Computed values

MoS2Se6W3, 2D form, +1% in-plane biaxial strain; GGA-PBEsol; nearest-neighbor distance averaged over all atoms 2.465 angstrom; distance between the outermost atomic planes 3.371 angstrom; distance from sulfur to the closest atom in its first coordination shell 2.403 angstrom; maximum first-shell bond length around sulfur 2.411 angstrom
MnO4Rh2 (Fd-3m), (001) in-plane biaxial strain of +2.4%, no out-of-plane cell relaxation; GGA-PBEsol; nearest-neighbor distance averaged over all atoms 2.061 angstrom; distance from rhodium to the closest atom in its first coordination shell 2.060 angstrom; maximum first-shell bond length around rhodium 2.069 angstrom